Calculated properties

Within PBEsol, a nanosheet of TaMoSe$_{4}$ is found to have a workfunction of 5.57 eV.